DFT results

| compound | space group | theory | remark | result |
|---|---|---|---|---|
| Sr2ZrWO6 | P-1 | r²SCAN+U | - | field gradient Vzz (Sr) -4.11 ×10²¹ V/m²; field gradient's asymmetry (Sr) 0.23; quadrupole coupling size (Sr) 30.3 MHz; highest NQR line (Sr) 5.04 MHz; field gradient Vzz (Zr) -2.42 ×10²¹ V/m²; field gradient's asymmetry (Zr) 0.03 |
| C17H10N4O5 | C2/c | r²SCAN+rVV10 | - | electron density of states mass 9.3 m_e; effective density of conduction states at 300 K 7.1e+20 per cm³; distance to the next conduction band 0.06 eV; hole mass 13 m_e; hole density of states mass 11 m_e; effective density of valence states at 300 K 9.3e+20 per cm³ |
| La2CuZn3 | Pmm2 | DFT (r2SCAN) | - | elastic constant (C44) 28.6 GPa; elastic constant (C55) 11.0 GPa; elastic constant (C66) 8.8 GPa |
| TiP2S8 | P-4n2 | r²SCAN+rVV10 shifted to the HSE06 gap | - | refractive index at long wavelengths 2.40; electronic permittivity 5.74; refractive index at 589 nm 2.61; birefringence at long wavelengths 0.126; birefringence at 589 nm 0.094; onset of direct absorption at 1 per μm 2.18 eV |
| KErSnBr6 | P312 | r²SCAN+rVV10 | - | mean electron effective mass 1.80 m_e |
| Sr8Rh3Ag2 | Cmmm | DFT (r2SCAN) | - | unscreened plasma energy of free electrons 1.88 eV; least unscreened plasma energy over polarisations 1.64 eV; lowest plasmon 8.32 eV; plasmonic quality −ε1/ε2 at 633 nm 0.53; sunlight absorbed by an opaque piece 42 %; daylight through a 10 nm film 39 % |
| Sr2Pd4AlGe3 | P-4m2 | DFT (r2SCAN) | metallic, and in good metals electrons carry most of the heat | bulk over shear modulus 2.87; longitudinal sound speed 4.35 km/s; transverse sound speed 2.12 km/s; mean sound speed 2.39 km/s; Debye temperature 263 K; minimum lattice thermal conductivity 0.66 W/(m K) |
| C8H13Cl2N5O4Zn | P-1 | r²SCAN+rVV10 | - | field gradient Vzz (Zn) 2.72 ×10²¹ V/m²; field gradient's asymmetry (Zn) 0.07; quadrupole coupling size (Zn) 8.03 MHz; highest NQR line (Zn) 2.41 MHz |
| Ra2AgF6 | Cmce | DFT (r2SCAN) | - | effective density of valence states at 300 K 3.5e+20 per cm³; distance to the next valence band of its spin 0.00 eV; distance to the valence top of the other spin 0.28 eV |
| Nb4Zn | Fmmm | DFT (r2SCAN) | - | mean Bader charge (Nb) 0.12 e; mean Bader charge (Zn) -0.47 e |
| YAu2In3 | Pmc21 | DFT (r2SCAN) | - | resistivity times mean free path along worst axis 34.7 ×10⁻¹⁶ Ω m² |
| BaSrFe4O8 | Imm2 | r²SCAN+U | - | nearest neighbours (Fe–O) 1.86 Å; nearest neighbours (Sr–O) 2.55 Å; nearest neighbours (Ba–O) 2.74 Å |